crystal  system  functional  remark  segregation energy from a substitutional site in bulk W (negative if bound) [eV]
Mo at the Σ9 (114)[1-10] symmetric tilt grain boundary in bcc W  substituting for W 2.0 Å from the boundary plane, one solute atom per 0.85 nm²  DFT (r2SCAN)  this method missed its lab check  -0.14